At the r2SCAN level, SrLuCuSeS₂ (Cmcm) shows a field gradient Vzz (Sr) of 2.59 ×10²¹ V/m², a field gradient's asymmetry (Sr) of 0.71, a quadrupole coupling size (Sr) of 19.1 MHz, a highest NQR line (Sr) of 3.05 MHz, a field gradient Vzz (Lu) of 5.06 ×10²¹ V/m² and a field gradient's asymmetry (Lu) of 0.89.

According to r2SCAN, NiRu₃Sb₈ (P2/m) has a field gradient Vzz (Ni) of 2.38 ×10²¹ V/m², a field gradient's asymmetry (Ni) of 0.07, a quadrupole coupling size (Ni) of 9.34 MHz and a highest NQR line (Ni) of 4.67 MHz.

According to r2SCAN+rVV10, KIn₂GaBr₄ (P2/m) has a field gradient Vzz (K) of -0.21 ×10²¹ V/m², a field gradient's asymmetry (K) of 0.81, a quadrupole coupling size (K) of 0.304 MHz, a highest NQR line (K) of 0.167 MHz, a field gradient Vzz (Ga) of 0.176 ×10²¹ V/m² and a field gradient's asymmetry (Ga) of 0.42.

At the r2SCAN+rVV10 level, Ca3Al2Sb4 (Pnnm) shows a field gradient Vzz (Al) of -0.78 ×10²¹ V/m², a field gradient's asymmetry (Al) of 0.58, a quadrupole coupling size (Al) of 2.77 MHz and a highest NQR line (Al) of 0.787 MHz.